We ran LAK on r²SCAN geometries on an O atom (bonded to 1 In and 2 Ga; 3.11 Å from the defect) (the lower in coupling of 2 such) at an O vacancy holding one H (charge -1; as H on metal; the missing O was bonded to 3 In and 1 Zn; nearest metals Zn at 1.6 Å, In at 1.9 Å, In at 2.4 Å, In at 2.4 Å and Ga at 3.5 Å) in amorphous form of InGaZnO4 (remark: such values missed their lab check; a learned potential made the glass; metals trap two of the electrons, and in HSE06 such forms are almost never as stable as charge +1) and found that its ¹⁷O QCC (C_Q) is 4.73 MHz.